Calculated properties

1. AlN(10-10) with coadsorbed NH2 and H, one on each first-layer Al and N atom, respectively, surface N atom (bonded to 2 H and Al, and to Mo of the adsorbate; donating an H bond to N; level with the adsorbate-free surface's top heavy atom) beside intact adsorbed MoO2Cl2, adsorbed at a surface density of 1.08 × 10¹⁴ per cm²: PBEsol ΔSCF on r2SCAN+rVV10 geometries (remark: its lab check passed, but had no case like this) N 1s core-level binding energy (CLBE, from the surface's pre-adsorption vacuum level, aligned to one measured peak) 402.62 eV, ΔBE(N 1s) vs. the substrate peak 1.68 eV
2. amorphous In-Ga oxide (In:Ga = 2:1), O atom (bonded to 2 In and 2 Ga; 3.87 Å from the defect) at an O vacancy holding one H (charge -1; as H on metal; the missing O was bonded to 4 In; nearest metals In at 2.1 Å, In at 2.2 Å, In at 2.3 Å, In at 2.4 Å and Ga at 2.7 Å): HSE06 on r2SCAN geometries (remark: such values missed their lab check; a learned potential made the glass; it may ionize in a larger cell; metals trap two of the electrons, and in HSE06 such forms are almost never as stable as charge +1) ¹⁷O quadrupolar coupling constant C_Q 3.53 MHz
3. near-interface O interstitial at Al2SiO5 on GaN(0001), 3.1 Å into the amorphous Al2SiO5 from interface 2, the N face, (000-1), of GaN against Al2SiO5, bonded to 1 Al + 1 O at charge +1, bonded to 1 Al + 1 Si at charge -2: DFT-HSE06 (remark: one site in one model; includes a wider rearrangement of the stack; the defect moves or rebonds away from this site; this method missed its lab check; includes rebonding) ΔQ (0/-2) 21.0 amu^½ Å
4. ZrO2:(Ba,W) in the polar Pca2₁ phase, on 6.25% and 6.25% of cation sites respectively, stress-free, single Zr28Ba2W2O64 special quasirandom structure, collective polarization reversal through the Pbcm intermediate with oxygen crossing the cation planes: DFT-PBEsol (remark: the same calculation in r2SCAN+rVV10 missed its lab check; real films switch at far lower fields) Ec,int from the path's maximum slope, forward direction 13.4 MV/cm, Ec,int from the path's maximum slope, backward direction 10.9 MV/cm
5. fluorinated (0001)-oriented alpha-phase Al2O3, fluorine areal density 15.3×10¹⁴ cm⁻², ligand transfer F* + SiBr4 → Br* + SiFBr3, which hands Br to a top Al atom (originally bonded to 3 O and 3 F), 1.37 nm² surface cell: RPBE//r2SCAN+rVV10 (remark: not checked against measurements) energy of adsorption before the reaction step (negative if bound) 0.19 eV, E_rxn for the most stable form of the surface found, isolated reactants to isolated products 1.16 eV
6. bare Ta(110), Cl atom (bonded to 3 Ta of the surface; one of 3 alike) of reacted WCl5 (split into ClW (on Ta) and 4 × Cl (on Ta)), coverage 0.81 per nm²: RPBE ΔSCF on r2SCAN+rVV10 geometries (remark: not checked against measurements; other products may be lower) BE(Cl 2p3/2) + Φ(adsorbate-free surface) − BE(Cl 2p3/2, Cl bonded to H in HCl gas) -3.11 eV
7. the reaction SiH3Cl* → SiH2Cl* + H* on Si-terminated tetragonal WSi2(112) precovered with 14.5 Si per nm², 1.24 nm² cell: RPBE//rev-vdW-DF2 (remark: not checked against measurements; the surface itself rearranges; the layer rearranges into a lower form than its reference; an adsorbed state may be short-lived; the search may have missed a lower arrangement of the layer) reaction energy E_rxn, non-interacting separate adsorbates -1.31 eV
8. the gas-phase protolysis Al(CH3)2Cl + H2O2 → Al(CH3)(OOH)Cl + CH4: PW6B95-D3(BJ)//ωB97X-D3(BJ) enthalpy change from reactants to products at 298 K -153.4 kJ mol⁻¹
9. amorphous SiO2 (densified), reaction Si-O + HCl → Si-Cl + H-O of one molecule with one Si-O bond, one typical bond, r = 1.63 Å, θ(Si–O–Si) = 124°, nearest neighbors of attacked Si: 4 O, of leaving O: 2 Si: PBE0-D3(BJ) on r2SCAN+rVV10 geometries (remark: barely checked against measurements; the glass is a bond-switching model; probably about 0.2 eV too low, to judge by coupled cluster on molecules; the attacked bond doesn't fully break) ETS (vs. free gas + empty glass) 2.33 eV, energy barrier relative to the most stable pre-reaction complex at the bond 0.94 eV
10. amorphous InGaZnO4 of low density (4.75 g/cm³), O vacancy holding one H (charge 0; as H on metal; the missing O was bonded to 2 In and 1 Zn; nearest metals In at 1.6 Å, Zn at 2.4 Å, In at 2.4 Å, Ga at 3.0 Å and In at 3.7 Å): LAK on r2SCAN geometries (remark: not checked against measurements; a learned potential made the glass; it may ionize in a larger cell; this form is never the stable one in HSE06) overall ESR hyperfine broadening from In, Ga and H nuclei (standard deviation σ) 295.2 mT, residual In, Ga and H hyperfine-induced ESR width without the dominant nucleus (SD of the full spectrum about its centre) 69.3 mT, normalized participation ratio of the spin density (~170-atom cell) 0.053
11. the reactant complex of the gas-phase abstraction Ga(C2H5)3 + Br → Ga(CH3CH)(C2H5)2 + HBr, doublet: ωB97X-D3(BJ) carbon–hydrogen distance for the bond that the reaction cleaves 1.10 Å, C–H Mayer BO (bond cleaved in the reaction) 0.93, r_Br–H (bond formed during the reaction) 3.25 Å, Mayer bond order of the Br–H bond formed in the reaction 0.00
12. C (#227), O(C)–Ge(C) complex, charge -1, spin 1/2, about C1 symmetry, nucleus: Ge with 1 O at 1.71 Å and 4 C at 1.81 to 2.24 Å, part of the defect, 2.57 Å from the atom with the most spin: PBEsol on HSE06 geometries nuclear quadrupole coupling constant CQ of ⁷³Ge -38.1 MHz, net spin within the atom's Voronoi cell 0.006 electrons
13. Zn-Hf co-doped wurtzite AlN with 8.33% Zn and 8.33% Hf on the cation sites, biaxially strained (+2%) (0001) film, single Al40Zn4Hf4N48 SQS, coherent polarization reversal through the layered hexagonal phase: r2SCAN+rVV10 (remark: not checked against measurements) polarization reversal barrier 228.7 meV per formula unit, relative energy of the reversed state (initial state = 0, dopants not redistributed) -0.4 meV per formula unit, Ps along c (ΔP/2) 115.2 μC cm⁻²
14. the reaction SiH2Cl2* → SiH2Cl* + Cl* on Co/Si-terminated CoSi(100) precovered with 3.4 CH2CHCH2 per nm², 1.17 nm² cell: r2SCAN+rVV10//rev-vdW-DF2 (remark: the same calculation in rev-vdW-DF2 missed its lab check on clean surfaces' barriers; the saddle has no imaginary mode on a rigid slab; the layer rearranges into a higher form than its reference, and a lower one may exist; the slab's lower magnetic state isn't used) transition-state energy referenced to the vapour-phase reactant -0.88 eV, transition-state energy relative to that on the clean surface, both referenced to the gas phase 0.54 eV
15. aminated m-HfO2(001) with 3.8 bridging NH2/nm² and 3.8 bridging OH/nm², O atom (in CO2; bonded to C, and to 2 Hf of the surface) of reacted CO2 (turned into CH2NO2 (with NH2 from the slab, on Hf)), adsorbed at a surface density of 0.95 × 10¹⁴ per cm²: r2SCAN+rVV10 (remark: the surface is metastable, as it has a lower form; other products may be lower) interatomic distance between bonded O and C atoms 1.30 Å, shortest adsorbate–surface O–Hf distance 2.20 Å, largest O(adsorbate)–Hf(surface) bond distance 2.22 Å, height relative to the topmost heavy atom of the surface before adsorption -0.1 Å
16. β-ZrF4(100) carrying one extra ZrF4 formula unit, ligand transfer F* + BCl3 → Cl* + BFCl2, which hands Cl to the added Zr atom (originally bonded to 6 F), 1.54 nm² surface cell: HSE06-D3(BJ)//r2SCAN+rVV10 (remark: not checked against measurements) energy of the most stable bound state found, relative to the separated reactants -0.82 eV, ΔE (most strongly bound state found → separated products) 0.48 eV
17. antiferrodistortive SrTiO3, Ag(Ti) center, spin magnetic moments of 1 and 2 μB in charge states 0 and -1, respectively: DD-r2SCAN + one-dimensional multiphonon theory with HSE06 coupling (remark: one charge is never the lowest (negative U); depends on the cell's size; may include a distortion of the host itself; from an extrapolated curve; other routes probably dominate; such values missed their lab check badly, and real capture can be far faster) direct MPE hole capture cross section at 300 K (initial charge -1) 1.7e-15 cm²
18. sphalerite-structure AlN:(Li,Ta) with 16.7 at.% Li and 16.7 at.% Ta relative to all cations, zero stress, one Al32Li8Ta8N48 special quasirandom structure (SQS): r2SCAN+rVV10 (remark: not checked against measurements) total energy relative to the wurtzite structure 45.9 meV per formula unit
19. reaction Al(N(CH3)3)* → Al* + N(CH3)3* on Al/Cu-terminated θ-CuAl2(101): rev-vdW-DF2 Al-N bond length in the transition state (breaking bond) 3.21 Å, imaginary frequency of the transition state (magnitude, rigid slab) 53 1/cm, net QTAIM charge on the adsorbate in the transition state 0.26 e, ZPE correction to Ea,fwd -0.06 eV
20. amorphous Ga-Zn mixed oxide with a molar Ga-to-Zn ratio of 2:1, Ga atom (bonded to 4 O at 1.81 to 1.94 Å) (the higher in coupling of 2 such), sample 7, generated by quenching, no defect introduced: HSE06 on r2SCAN geometries (remark: such values missed their lab check; a learned potential made the glass) ⁷¹Ga NMR quadrupolar coupling parameter C_Q 22.0 MHz
21. tetragonal (P42/nmc) Hf0.5Zr0.5O2 co-doped with Al on 3.12% and Gd on 3.12% of the cation sites, with compensating vacancies on 1.56% of the O sites, zero stress, one Hf15Zr15AlGdO63 special quasirandom structure (SQS): r2SCAN+rVV10 (remark: not checked against measurements) isotropic aggregate bulk modulus, (KV + KR)/2 184 GPa, Hill-averaged shear modulus 55 GPa
22. antiparallel MgBr2/GaSe heterobilayer with AbbA CbA stacking (MgBr2 on top), anion positions in capital letters, lowest plane first, strained to remove the lattice mismatch: DFT (LDA) (remark: not checked against measurements) valence band edge Ev relative to the vacuum above the top surface -5.789 eV, conduction band edge Ec relative to the vacuum level on the upper side -3.795 eV
23. HfO2:(Sc,P) in the polar Pca2₁ phase, on 3.12% and 3.12% of cation sites respectively, stress-free, one Hf30ScPO64 SQS, monodomain, 1 = long axis, 3 = polarization direction with fluorite as the nonpolar reference: DFT-PBEsol (remark: not checked against measurements) elastic stiffness constant C44 84 GPa, elastic stiffness constant C55 79 GPa, elastic stiffness constant C66 117 GPa
24. single Re adatom on 1L-MoS2: r2SCAN+rVV10 (remark: this method missed its lab check on metal adatoms; the adatom is metastable, as it's lower once it enters or rearranges the surface) adsorption energy referenced to the isolated gas-phase atom (negative if bound) -1.972 eV
25. the reaction SiCl4* → SiCl3* + Cl* on Ni-terminated δ-Ni2Si(100) (axes b < a < c) precovered with 2.9 CH2CHCH2 per nm², 1.05 nm² cell: rev-vdW-DF2 (remark: this method missed its lab check on clean surfaces' barriers; the layer rearranges into a higher form than its reference, and a lower one may exist; it binds differently on the clean surface; the clean surface's value is doubtful) transition-state energy relative to that on the clean surface, both referenced to the gas phase 1.03 eV
26. ZrF* → Zr* + F* step on ZrSi2(021) terminated by Si (axes c < a < b): r2SCAN+rVV10//rev-vdW-DF2 (remark: the same calculation in rev-vdW-DF2 missed its lab check) forward activation barrier from the adsorbed reactant 1.74 eV
27. RhSi (#62): optB86b-vdW on r2SCAN geometries formation energy -0.78 eV atom⁻¹; vs experiment: RhSi (P213): formation enthalpy = -122.17 kJ/mol
28. tetragonal (P42/nmc) HfO2 with La on 6.25% of the cation sites and P on 6.25% of the cation sites, stress-free, one quasi-random Hf28La2P2O64 cell: DFT-PBEsol (remark: the same calculation in r2SCAN+rVV10 missed its lab check; the tetragonal cell is distorted, and is tetragonal only on average; the cell is held, and may deform if free; functionals disagree widely) tr(ε^S)/3 (static, relative) 76.3, lowest principal static κ at fixed strain 25.6, middle eigenvalue of the static dielectric tensor at fixed strain 48.7, highest principal static relative permittivity at constant strain 154.6
29. reaction NbCp(CO)4(g) + 4 SiH3Cl(g) → NbSi2(s) + 2 SiH2Cl2(g) + 5/3 CH3CCH(g) + 4 CO(g) + 19/6 H2(g): ωB97M-V with measured sublimation enthalpies and rev-vdW-DF2's formation energy of the solid (remark: this method missed its lab check) enthalpy of reaction at 298 K 1.64 eV
30. WO2Cl2 + Ga(CH3)3 → WO2(CH3)Cl + Ga(CH3)2Cl (gas-phase ligand exchange): PBE0-D3(BJ)//ωB97X-D3(BJ) (remark: not checked against measurements; DFT didn't confirm the whole path; part of the path wasn't followed, so the barrier may be higher) singlet TS enthalpy at 298 K with respect to the isolated reactants -9.3 kJ mol⁻¹
31. (Ba, Hf) co-substituted perovskite SrTiO3 (6 Ba on Sr sites and 6 Hf on Ti sites per 8 formula units), monoclinic Cm, one special quasirandom structure, stress-free, pseudocubic axes a ≤ b ≤ c: r2SCAN+rVV10 (remark: not checked against measurements; the cell is polar, so this may be a frozen ferroelectric's response; omits the quantum motion that keeps real SrTiO3 non-polar; includes local shifts around the defects) ionic polarisation (point-charge model, formal valences) 7.6 μC cm⁻²
32. B1 PbS, Au(i) center: DD-RSH-CAM (remark: a lower state may be missing; this method missed its lab check) maximum stable charge state, q_max 1 e, lowest stable defect charge state 0.00 e